formula; symmetry; system; method; lowest zone-center optical phonon frequency (negative if imaginary) [cm-1]
LiAu3O2; R-3m; -; SevenNet-l3i5 (machine-learned potential); -105.7
GeSi3; P3m1; at 0.5 GPa; Tersoff (force field); 144.2